Computed values

At the DFT-PBEsol level, Hf2TiNi4Ge4 [Immm, orthorhombic] (+1.6% uniaxial strain along [010], other dimensions held) shows a density of states within about 0.4 eV of the Fermi energy of 0.463 states/eV per atom, an E_strain of 2.878 meV per atom and a σ (uniaxial, tension positive) of 4.068 GPa.